Computed values

When AlCl3F on Al-terminated Al3Ta(110) with 8.6 F atoms per nm² preadsorbed (surface cell area 1.4 nm²) is calculated with rev-vdW-DF2 (remark: this method missed its lab check on clean surfaces; the surface itself rearranges; an adsorbed state may be short-lived), the E_f (vs. Al(s), HCl(g), HF(g), H2(g)) is -6.56 eV.
We ran B2GP-PLYP-D3(BJ)//ωB97X-D3(BJ) on the gas-phase ion-pair formation e⁻ + ZrF2(NMe2)2 → ZrF2(NMe2)⁻ + NMe2⁺ (rearranged) + e⁻ (remark: not checked against measurements) and found that its thermochemical reaction threshold ΔE(0 K) is 8.97 eV.
We ran a mean-field microkinetic model on optB88-vdW//rev-vdW-DF2 (worse than guessing on published processes) on the MoCl4/SiH4 thermal ALD process for MoSi2 on Si-terminated hexagonal MoSi2(10-11) (doses: 10 Pa for 2 s then 100 Pa for 10 s, with 5 s purges) (remark: this model missed its lab check; some by-products' volatility is assumed; saturation is unsure, as dense layers rebuild the surface; a dose's limit may be the assumed depth at some temperatures) and found that its ALD window start temperature (temperature scan 50 to 400 °C) is 175 °C and its maximum ALD window temperature in a 50–400 °C scan is 400 °C.
We ran r2SCAN on an O atom (bonded to 1 In, 1 Ga and 2 Zn; 2.81 Å from the defect) at an O vacancy with one H 2.8 Å away (charge -1; as H on metal; the missing O was bonded to 4 In; the metals nearest to the vacant site are In at 1.7 Å, In at 2.0 Å, In at 2.2 Å, In at 2.4 Å and Ga at 3.4 Å) in a-In–Ga–Zn–O with cation ratio In:Ga:Zn = 3:2:1 (remark: such values missed their lab check; a learned potential made the glass; it may ionize in a larger cell; metals trap two of the electrons, and in HSE06 such forms are almost never as stable as charge +1) and found that its oxygen-17 quadrupolar coupling C_Q is 3.66 MHz and its quadrupolar asymmetry is 0.73.
We ran LAK + defect scattering theory on interstitial N next to a vacancy of W in Al5W (space group P6322) (remark: not checked against measurements; only the initial slope, as a whole at.% may add far less) and found that its orientationally averaged specific residual resistivity (dilute limit) is 109 μΩ cm per at.%.
When diffusion of the interstitial O along the coincidence interface of IrAl(110) with Ta-terminated WC-type TaN(0001) (9:16 heterointerface supercell, azimuthal angle 5.9°, misfit strain of -0.4% and -4.2% accommodated in TaN) is calculated with RPBE (remark: the same calculation in r2SCAN missed its lab check; an idealized interface), the E_segr vs the same defect in bulk IrAl (<0 = bound) is -3.15 eV.
We ran r2SCAN-D4//ωB97X-D3(BJ) on the gas-phase dissociative electron attachment e⁻ + ZrCl3(hfac) → ZrCl3 + hfac⁻ (hfac: hexafluoroacetylacetonato) (remark: not checked against measurements) and found that its thermochemical reaction threshold ΔE(0 K) is 1.04 eV.
We ran PBEsol on Ni migration by the interstitial mechanism in zinc-blende InP (space group F-43m) (path: the lowest for long-range travel, charge 0) (remark: the same calculation in r2SCAN missed its lab check) and found that its lowest principal value of the migration dipole tensor, P_saddle − ⟨P_ground⟩ with the ground state averaged over its orientations (positive when it dilates the lattice) is -3.0 eV, its intermediate principal value of the saddle-point elastic dipole tensor relative to the orientation-averaged ground state (positive = expansive) is -2.7 eV and its max. principal value of the migration dipole tensor, transition state minus orientational average of the ground state (> 0 for expansion) is 4.0 eV.
We ran PBEsol on HSE06 geometries on an O_{i}-Sn_{Hf} pair in monoclinic hafnium dioxide (charge +1, spin 1/2, about C1 symmetry, nucleus: O with 1 Sn at 2.05 Å and 2 Hf at 2.07 to 2.15 Å, 3.3 Å from the atom with the most spin) and found that its isotropic part of the ¹⁷O hyperfine tensor is -4.84 MHz, its anisotropic ¹⁷O hyperfine coupling constant b (A∥ = a + 2b) is -2.84 MHz, its nuclear quadrupole coupling constant of ¹⁷O is -3.81 MHz and its N↑ − N↓ in the atom's Voronoi cell is 0.017 electrons.
We ran r2SCAN+rVV10 on a loss peak (mostly the Si-H stretch of SiH bonded to three Si) in the infrared difference spectrum (after less before, reacting groups only, field normal to the surface, 20 cm-1 line width) of the step Si-H* + B2H6 → Si-B2H5* + H2 on dimerized Si(100) slab (2×1 reconstruction, one terminal H per dimer atom) (cell area 1.2 nm²) (remark: not checked against measurements; the product may have lower forms) and found that its per-cell reduction in infrared intensity IIR, from peak height as a single-line equivalent is 18 km/mol.
When La in place of Hf paired with a vacancy of O at the 180° domain wall on (110) in polar orthorhombic (Pca21) Hf0.5Zr0.5O2 (with the tetragonal pattern reversed and the polar layers in register, cations ordered in planes that alternate along c, charge +1, defect at (0, 0, 0) and (0.25, -0.25, -0.25) of the non-polar parent's cell, 3-fold O site, one defect per 74 Å² of wall, wall moving with oxygen crossing the cation plane) is calculated with PBEsol on r2SCAN+rVV10 geometries (remark: not checked against measurements; depends on the cell's width), the pristine-wall migration barrier for the same area of wall is 0.256 eV.
When a Ga atom (bonded to 3 Br, and to O of the surface) of intact adsorbed GaBr3 on α-cristobalite SiO2(101) with 4.9 single silanols per nm² (coverage 0.61 per nm²) is calculated with r2SCAN ΔSCF on r2SCAN+rVV10 geometries (remark: its lab check passed, but had no case like this; its calibration, in a metal, may not carry over), the BE(Ga 2p3/2) relative to E_vac of the surface prior to adsorption (single-line experimental calibration) is 1124.40 eV.
We ran PBEsol ΔSCF on HSE06 geometries on an N atom (bonded to 1 Si at 1.78 Å and 3 Ga at 2.00 to 2.01 Å; bonded to the added Si; 1.5 Å into the GaN from the interface at the Ga face (0001) of GaN) at a Ga dangling bond (backed by three N) with Si in place of the Ga (charge +1; spin moment 1 μB; 1.0 Å into the GaN from the interface at the Ga face (0001) of GaN) in a stack of (0001) GaN capped with Al2SiO5 (remark: atoms' shifts narrowly missed their lab check; one small model of the interface; the mean of any spin-split line) and found that its N 1s core-level shift relative to the mean binding energy inside defect-free GaN is 0.89 eV.
When an O atom (bonded to 3 In; 3.10 Å from the defect) at an O vacancy holding one H (charge -1; as H on metal; the missing O was bonded to 2 In and 1 Ga; nearest metals Ga at 1.9 Å, In at 2.2 Å, In at 2.3 Å, In at 3.0 Å and In at 3.6 Å) in non-crystalline In-Ga oxide of metal composition In:Ga = 2:1 is calculated with HSE06 on r2SCAN geometries (remark: such values missed their lab check; a learned potential made the glass; it may ionize in a larger cell; metals trap two of the electrons, and in HSE06 such forms are almost never as stable as charge +1; includes a lasting rearrangement of the glass), the oxygen-17 quadrupolar coupling C_Q is 6.44 MHz.
We ran HSE06 on Al on C's site next to interstitial H in C (space group Fd-3m) (net spin 1 μB at charge -1 and 0 μB at charge -2) (remark: the pair isn't bound at some charges; such values missed their lab check) and found that its PL band width W(0 K) for hole capture by the -2 state is 0.27 eV.
We ran rev-vdW-DF2 on r2SCAN+rVV10 geometries on the reaction Si-O + H2S → Si-SH + H-O of one molecule with one Si-O bond in fluorosilicate glass (SiOF) with 7% F (modelled as Si36F8O68) (lowest found in a search over such bonds) (remark: the same calculation in r2SCAN+rVV10 missed its lab check on reaction energies; the glass is a bond-switching model) and found that its product-state energy with the free molecule plus empty glass as the zero of energy (negative = more stable) is -0.01 eV.
We ran one-shot HSE06 on r2SCAN+rVV10 orbitals and geometries on a freestanding Hf0.5Zr0.5O2 membrane with (-111) faces and 6 cation layers, derived from the monoclinic P21/c polymorph (Hf and Zr in alternate planes, bare, doped with 1 Y for Hf and 1 interstitial H per 44 Å² cell, dopants in the outermost cation layer) (remark: not checked against measurements) and found that its dissolution energy of bixbyite Y2O3 and H2O in the host, releasing monoclinic HfO2 is -1.533 eV per Y.
We ran optB86b-vdW on r2SCAN geometries on Cd migration by the vacancy mechanism in RhAl (space group Pm-3m) (on Al's site, paired with a vacancy of Al, rich limits set by the pure elements or spontaneous vacancies, ignoring other compounds) (remark: the same calculation in r2SCAN missed its lab check; diffusion in real samples may be far faster) and found that its Ea for diffusion, equilibrium cv, Rh-rich is 2.10 eV and its Ea for diffusion, equilibrium cv, Al-rich is 3.83 eV.
When the surface dissociation step SiCl2F* + * → SiCl2* + F* on Co/Si-terminated CoSi2(110) is calculated with optB88-vdW//rev-vdW-DF2 (remark: not checked against measurements), the energy change of the surface reaction, each species adsorbed on its own is 0.26 eV.
When the aqueous cleavage of the Si-O bond of Si(OH)3-OC(O)CH3 (a cluster model of deposited SiO2) by HF with H3O⁺ (1 M pre-complexed etchant, +3 explicit H2O, associative route) is calculated with LC-ωPBE-D3(BJ)/SMD//B3LYP-D4 (remark: this method missed its lab check), the ΔG of the reactant complex vs. separated reactants (25 °C) is 25.0 kJ/mol, the G(TS1) − G(separated reactants) for Si–F bond formation with H transfer at 25 °C is 52.2 kJ/mol, the ΔG(INT) vs. separated reactants (adduct, 25 °C) is 14.1 kJ/mol and the Gibbs free energy of the product complex relative to the separated reactants at 25 °C is -7.3 kJ/mol.
We ran r2SCAN on an O atom (bonded to 3 In and 1 Ga; to 3 In, 1 Ga and 1 Zn without the defect; 4.00 Å from the defect) at an O vacancy (charge 0; the missing O was bonded to 4 In; nearest metals In at 1.9 Å, In at 2.3 Å, In at 2.6 Å, In at 2.6 Å and In at 2.8 Å) in a-In–Ga–Zn–O with cation ratio In:Ga:Zn = 3:1:1 (remark: not checked against measurements; a learned potential made the glass; it may ionize in a larger cell; with the core hole its sign may differ) and found that its ΔEB(O 1s, initial state) with respect to the pristine-film O average is 0.08 eV and its initial-state ΔBE(O 1s) vs. the same atom without the defect is -0.01 eV.
We ran ωB97M-V//r2SCAN+rVV10 on the reaction Al* + 3 F* + 3 SiCl4(g) → Al vacancy + AlCl3(g) + 3 SiFCl3(g) at a top Al atom (originally bonded to 6 F) on α-AlF3(01-12), six-coordinated site (1.92 nm² surface cell) (remark: r2SCAN+rVV10 missed its lab check on which materials etch) and found that its overall reaction energy per removed atom is 4.61 eV.
When an ordered monolayer of the alcohol C10H5F17O (R-OH → RO* + H*, R = 1H,1H,2H,2H-perfluorodecyl, H* on a surface anion) on clean rutile TiO2 (110) surface (grafting density 2.61 molecules/nm², 1 per simulation cell) is calculated with rev-vdW-DF2 (remark: this kind of calculation missed its lab check; sensitive to the slab's thickness; such tilts were far too large), the tail tilt angle θ from the surface normal is 50 degrees.
We ran rev-vdW-DF2//r2SCAN+rVV10 on adsorbed SiH2Cl2 on rutile GeO2(110) after fluorination to 5.6 terminal plus 5.6 bridging F per nm² (adsorbed as the whole molecule, 0.93 per square nanometre) (remark: not checked against measurements; depends on the slab's thickness; at best metastable, as a reacted form is lower in r2SCAN+rVV10) and found that its ΔE_ads (negative means binding) is -0.31 eV.
We ran PBEsol on rescaled r2SCAN geometries on a self-supporting film (orientation (100), thickness 1.91 nm) of osmium monosilicide (space group Pm-3m, no. 221) (13 atomic layers, Si-terminated on both sides, T = 300 K, transport along [010]) (remark: not checked against measurements; functionals differ widely on its moments) and found that its G_ball/W is 16.6 G₀/nm, its Sharvin conductance per unit cross section GSh/A is 0.673 ×10¹⁵ S/m², its ballistic conductance per area normalized to the bulk value is 1.51 and its relative conductivity σ/σ_bulk (constant-τ approximation, same τ for both) is 0.794.
We ran r2SCAN+rVV10//rev-vdW-DF2 on the reaction N2O* → NO* + N* on Ir(111) precovered with 7.8 CO per nm² (1.03 nm² cell) (remark: the same calculation in rev-vdW-DF2 missed its lab check on clean surfaces' barriers; the barrier may be too high, as the path starts above the reactants' lowest state; the layer rearranges into a higher form than its reference, and a lower one may exist) and found that its reverse activation energy relative to the separately adsorbed products is 1.63 eV, its apparent activation energy relative to the gas-phase reactant is 0.26 eV and its change in apparent activation energy relative to the clean surface, both measured from the gas phase is 0.62 eV.
We ran r2SCAN+rVV10 on wurtzite ZnO with Ce on 4.17% of the cation sites and compensating vacancies on 4.17% of the cation sites (stress-free, one quasi-random Zn44Ce2O48 cell, single domain) (remark: not checked against measurements) and found that its C11 is 191 GPa, its C12 is 118 GPa, its C13 is 106 GPa, its C33 is 212 GPa and its C44 is 35 GPa.
We ran r2SCAN on a Zn atom (bonded to 4 O at 1.92 to 2.07 Å) (the lower in coupling of 2 such) in non-crystalline In-Zn oxide of metal composition In:Zn = 1:5 (quenched, defect-free, sample ID 6) (remark: such values missed their lab check; a learned potential made the glass) and found that its ⁶⁷Zn quadrupolar coupling constant C_Q is 16.4 MHz and its quadrupolar asymmetry is 0.46.
We ran harmonic transition-state theory on RPBE//rev-vdW-DF2 on the reaction Al(C2H5)2(Cp)* → Al(C2H5)2* + (Cp)* on Al/Cu-terminated θ-CuAl2(101) and found that its log10 of the rate constant of the forward reaction in s⁻¹ at 200 °C is 9.6, its log10 of the rate constant of the forward reaction in s⁻¹ at 300 °C is 10.2, its log10 of the rate constant of the forward reaction in s⁻¹ at 400 °C is 10.6, its log10 of the reverse rate coefficient in s⁻¹ per surface site at 300 °C, for unit coverages of the reacting species is 7.9 and its reactive sticking coefficient at 300 °C (log10) is -8.5.
We ran RPBE//rev-vdW-DF2 on the net deposition reaction TiBr4 (g) + 8 SiH2I2 (g) -> TiSi2 (s) + 4 SiI4 (g) + 2 SiBr2 (g) + 8 H2 (g) (remark: this method missed its lab check, putting depositions too far uphill) and found that its reaction energy (electronic) is 3.45 eV, its free energy change of the reaction at 200 °C, 1 bar of each gas is 1.02 eV, its free energy change of the reaction at 300 °C, 1 bar of each gas is 0.58 eV and its free energy change of the reaction at 400 °C, 1 bar of each gas is 0.12 eV.
We ran CCSD(T)//ωB97X-D3(BJ) on the gas-phase ligand exchange Co(CH2CHCH2)(CO)3 + Al(C2H5)3 → Co(C2H5)(CO)3 + Al(CH2CHCH2)(C2H5)2 (remark: not checked against measurements; a large T1 diagnostic) and found that its enthalpy change from reactants to products at 298 K is 74.5 kJ/mol.
We ran PBE0-D3(BJ) on r2SCAN+rVV10 geometries on one H2O molecule in MgAl2O4 with an amorphous structure (remark: not checked against measurements; a learned potential made the glass; for the intact gas, which may also react with the glass; may be too low, as a cell with no path isn't counted; in some cells the gas reacts beyond the saddle) and found that its median percolation barrier for permeation through 2 glass cells, each measured from the free gas is 2.10 eV and its median Ea for diffusion (highest transition state on the easiest route through the glass vs. the most stable site, n = 2 cells) is 2.46 eV.